Calculated properties

[MS2] CGe3Si4Sn2 in Cm: D(E) averaged from about 0.4 eV below to about 0.4 eV above E_F = 0.087 states/eV per atom
[PW91] ordered W0.5Mo0.5C in Pmm2, neutral vacancy on the Mo sublattice, 32 atoms per supercell: D(E) averaged from about 0.4 eV below to about 0.4 eV above E_F = 0.296 states/eV per atom